Computed values

α-quartz SiO2(0001) with 9.7 geminal silanols per nm², band of the Si-O stretch of OH bonded to Si (the higher in wavenumber of 2 such; one mode per cell), 1.4 nm² surface cell / rev-vdW-DF2 / mean length of the stretching bonds: 1.632 Å
2×1 reconstruction of the clean Si(001) surface, reaction SiHCl3(g) → SiCl3* + H* (dissociative adsorption) at the two atoms of one dimer (bare Ge and bare Ge), 2.36 nm² supercell / r2SCAN+rVV10 (remark: not checked against measurements) / adsorption energy before reaction (negative if bound): -0.46 eV / reaction energy (from the separated reactants to the product): -1.86 eV
CHCHCHCCH(ads) → CHCCHCHC(ads) + H(ads) on Si-terminated NbSi2(10-12) / RPBE//rev-vdW-DF2 (remark: not checked against measurements) / reaction energy (each species adsorbed separately): 0.21 eV
C2H4(ads) → CH2CH(ads) + H(ads) on Si-terminated CoSi2(111) / harmonic transition-state theory on optB88-vdW//rev-vdW-DF2 (remark: the same calculation in rev-vdW-DF2 missed its lab check on barriers) / log10 of the forward rate constant in s⁻¹ (200 °C): 4.2 / log10 of the forward rate constant in s⁻¹ (300 °C): 5.7 / log10 of the forward rate constant in s⁻¹ (400 °C): 6.8 / log10 of the backward rate constant in s⁻¹ (300 °C, per site at unit coverages): 3.3 / log10 of the reaction probability per collision from the gas (300 °C): -6.2
an isolated pair of neutral Mn and Fe atoms, lowest electronic state found, relative to the separate atoms / scalar-relativistic PBE0 (remark: not checked against measurements) / interaction energy (0.2 Å apart): 11807.9 eV / interaction energy (0.25 Å apart): 7151.7 eV / interaction energy (0.3 Å apart): 4584.9 eV / interaction energy (0.35 Å apart): 3104.4 eV / interaction energy (0.4 Å apart): 2198.7 eV / interaction energy (0.45 Å apart): 1566.6 eV
the gas-phase dissociative ionization e⁻ + Pb(OH)3 → Pb(OH)2 + OH⁺ + 2 e⁻ / B2GP-PLYP-D3(BJ)//ωB97X-D3(BJ) (remark: not checked against measurements) / thermochemical threshold energy at 0 K: 13.73 eV
the reaction iPr-amd* + H2O* → HiPr-amd* + OH* on Cu(111), HiPr-amd: N,N'-diisopropylacetamidine, iPr-amd: N,N'-diisopropylacetamidinate / rev-vdW-DF2 / O-H distance in the transition state (breaking bond): 1.14 Å / N-H distance in the transition state (forming bond): 1.37 Å / magnitude of the transition state's imaginary frequency (rigid slab): 434 cm-1 / net Bader charge on the adsorbate in the transition state: -0.52 e / zero-point correction to the forward barrier: -0.07 eV
In-Zn-O in the amorphous phase (In:Zn at. ratio 1:2), O atom (bonded to 3 In and 1 Zn at 2.06 to 2.22 Å), non-defective cell, melt-quench realization 1 / HSE06 on r2SCAN geometries (remark: such values missed their lab check; a learned potential made the glass) / quadrupole coupling C_Q of ¹⁷O: 2.66 MHz
wurtzite Zn0.67Mg0.33O doped with La (12.5% of cation sites), charge-compensated by cation vacancies (6.25% of cation sites), stress-free, Zn23Mg16La6O48 SQS supercell, one configuration / DFT-LDA (remark: not checked against measurements) / lattice constant a: 3.290 Å / lattice constant c: 5.082 Å
cubic O3Y2 [Ia-3], Al atom occupying an Y lattice site adjacent to a Zr atom occupying an Y lattice site, q = -1, point group C1 / r2SCAN meta-GGA (remark: the structure may be metastable in r2SCAN) / mean distance from Al to 3 O neighbours (for the defect's Al): 1.840 Å / net spin moment: 0 μB
antiperovskite AlNTi3, r²SCAN geometry / r2SCAN + Boltzmann transport with a constant mean free path (remark: this method missed its lab check; the lattice has imaginary phonons at 295 K in one or more functionals) / apparent carrier density from the size of the mean Hall coefficient at 295 K: 1.50 ×10²² cm⁻³ / Hall mobility at 295 K per nm of mean free path: 2.01 cm²/(V s)
cyclo[CH(SiH)CHCHCHCH]* ⟶ cyclo[CH(Si)CHCHCHCH]* + H* on Mo3Si(110) with Si termination / RPBE//rev-vdW-DF2 (remark: the top lies below the separated reactants or products) / activation barrier from the adsorbed reactant: 0.22 eV
monoclinic HfO2 [P2_1/c], Ti atom occupying a Hf lattice site, overall spin moment 1 μB when the defect charge is -1, 2 μB when it is -2 / HISS / mass-weighted displacement ΔQ between the charge states (-1/-2): 1.46 amu^½ Å / largest displacement of an atom between the charge states (-1/-2): 0.12 Å
gas-phase dissociative electron attachment e⁻ + SiCl2(NHMe2) → SiCl(NHMe2)⁻ (as loosely held pieces) + Cl / PBE0-D3(BJ)//ωB97X-D3(BJ) (remark: not checked against measurements) / thermochemical threshold energy at 0 K: 3.98 eV
thermal RuSi ALD with [RuCl2(CO)3]2 in the first half-cycle and SiH3Cl in the second on the Ru/Si-terminated RuSi(110) substrate (CsCl structure type), doses: 10 Pa for 2 s then 100 Pa for 10 s, with 5 s purges / a mean-field microkinetic model on RPBE//rev-vdW-DF2 (worse than guessing on published processes) (remark: this model missed its lab check; growth from the precursor alone may be false; the model has no sink for the precursor's carbon, so any that stays limits growth; some by-products' volatility is assumed; unlimited, CVD-like growth from an endless supply of gas, off the film's composition; the amount may depend on the film's assumed reach) / net Ru growth per cycle (400 °C): 35 atoms/nm² / net Si growth per cycle (400 °C): 52 atoms/nm²
antipolar orthorhombic (Pbca) ZrO2 with Al on 3.12% of the cation sites and F on 1.56% of the anion sites, stress-free, one quasi-random Zr31AlO63F cell / r2SCAN+rVV10 / mean Bader charge of Al: 2.59 e / mean Bader charge of Zr: 2.69 e / mean Bader charge of O: -1.35 e / mean Bader charge of F: -0.83 e
the reaction Co(CH3)Cl* → CoCl* + CH3* on Co(0001) / harmonic transition-state theory on optB88-vdW//rev-vdW-DF2 (remark: the same calculation in rev-vdW-DF2 missed its lab check on barriers) / log10 of the forward rate constant in s⁻¹ (200 °C): 8.1 / log10 of the forward rate constant in s⁻¹ (300 °C): 8.9 / log10 of the forward rate constant in s⁻¹ (400 °C): 9.5 / log10 of the backward rate constant in s⁻¹ (300 °C, per site at unit coverages): 9.0
tetragonal HfO2:Sn (P42/nmc, Sn at 25% of cations), stress-free, Hf24Sn8O64 SQS supercell, one configuration / r2SCAN+rVV10 (remark: the tetragonal cell is distorted, and is tetragonal only on average) / effective coordination number of Sn: 5.7 / mean bond length of Sn: 2.060 Å / effective coordination number of Hf: 6.2 / mean bond length of Hf: 2.119 Å / effective coordination number of O: 3.0 / mean bond length of O: 2.104 Å
aqueous Si(NH2)3-CH2SiH3 + HF2⁻ reaction (Si–C cleavage, SiCN cluster model), 1 M etchant, 3 more waters treated explicitly, associative channel / PBE0-D3(BJ)/SMD//B3LYP-D4 (remark: this method missed its lab check) / Gibbs energy of the reactant complex relative to the separated reactants (25 °C): 11.1 kJ/mol / Gibbs energy of the first transition state relative to the separated reactants (Si-F forms, 25 °C): 31.8 kJ/mol / Gibbs energy of the first intermediate relative to the separated reactants (adduct, 25 °C): -16.0 kJ/mol / Gibbs energy of the second transition state relative to the separated reactants (Si-O forms and H transfer, 25 °C): 75.5 kJ/mol / Gibbs energy of the second intermediate relative to the separated reactants (adduct, 25 °C): 3.8 kJ/mol / Gibbs energy of the third transition state relative to the separated reactants (Si-C breaks and H transfer, 25 °C): 96.1 kJ/mol
H interstitial in amorphous In-Ga-Zn-O (In:Ga:Zn = 1:3:2), total charge 0, r(Zn–H) = 1.60 Å, r(H···O) = 2.52 Å to the nearest O / r2SCAN meta-GGA (remark: a learned potential made the glass) / Bader charge of H: -0.15 e
dissociation step *Rh(CH3)(CO)2 → *Rh(CO)2 + *CH3 on the (111) facet of Rh / optB88-vdW//rev-vdW-DF2 (remark: the same calculation in rev-vdW-DF2 missed its lab check) / activation barrier from the adsorbed reactant: 0.30 eV
bare Ru(0001), reaction [C2H3O2]* + HfI4 → I* + [C2H3O2]HfI3* at a full inhibitor layer of acetic acid (bound by AcOH → C2H3O2* + ½ H2; 7.6 per nm²), 1.57 nm² cell, gas at 10 Pa / transition-state theory on r2SCAN+rVV10 (remark: not checked against measurements; with estimated vibrations) / log10 of the prefactor of the reaction from the adsorbed state in s⁻¹ (250 °C): 13.0 / log10 of the rate constant of the reaction from the adsorbed state in s⁻¹ (250 °C): -4.0
AlNi3 [Pm-3m], migration of the O interstitial, in 1 bar H2O + 1 bar H2, dilute limit assumed, compound phases excluded / RPBE + harmonic transition-state theory on rescaled r2SCAN geometries and vibrations (remark: not checked against measurements; run without spin, though r2SCAN would give the crystal moments) / log10 of the permeability in atoms/(m s) (100 °C): -19.3 / log10 of the permeability in atoms/(m s) (400 °C): -1.7 / log10 of the permeability in atoms/(m s) (800 °C): 6.7
amorphous indium gallium zinc oxide with an atomic ratio of In:Ga:Zn = 10:1:1, O atom (neighbours In at 2.08 Å (which has 5 O), In at 2.14 Å (5 O), In at 2.20 Å (6 O); 2.54 Å from the defect) at interstitial H (charge -1; as H on metal; nearest metals In at 1.9 Å, In at 1.9 Å, In at 2.4 Å, Zn at 2.7 Å and In at 3.0 Å) / LAK ΔSCF on r2SCAN geometries (remark: not checked against measurements; a learned potential made the glass; usually not the lowest form at this charge; without the cell's charged background, about 0.2 eV higher per unit of positive charge) / core-level O 1s binding-energy shift (relative to its element's mean in the defect-free film): -0.69 eV